Simulation summary

Crystal  Space group  System  Functional  Remark  Isotropic ²⁵Mg hyperfine coupling a [MHz]  Axial ²⁵Mg hyperfine coupling b (A∥ = a + 2b) [MHz]
beta-gallia  C2/m  Mg_Ga-Zn_Ga, charge 0, spin 1, on the Ga site with 4 O at a mean 1.84 Å and the Ga site with 6 O at a mean 2.00 Å, about C1 symmetry, nucleus: Mg with 6 O at 2.01 to 2.13 Å, part of the defect, 2.07 Å from the atom with the most spin  r2SCAN on HSE06 geometries  the ground state is unsure; the isotropic part lacks core polarization  1.10  -0.10
C  Fd-3m  Al on C's site next to Mg on C's site, charge +1, spin 1, about C3v symmetry, nucleus: Mg with 6 C at 1.99 to 2.25 Å and 1 Al at 2.12 Å, part of the defect, 1.99 Å from the atom with the most spin  HSE06  the isotropic part lacks core polarization  14.5  1.77